Calculated properties

Task: estimate the r2SCAN+rVV10 result for C8H5Br3FNO in P-1, #2.
Answer: field gradient Vzz (O) -14.4 ×10²¹ V/m², field gradient's asymmetry (O) 0.15, quadrupole coupling size (O) 8.94 MHz, highest NQR line (O) 2.67 MHz, field gradient Vzz (N) -7.23 ×10²¹ V/m² and field gradient's asymmetry (N) 0.37